Computed values

Compound & Space group & Functional & Calculated smallest direct gap [eV] \\
\hline
rhombohedral BiSc$_{2}$LaO$_{6}$ & R3, No. 146 & HSE06 & 4.206 \\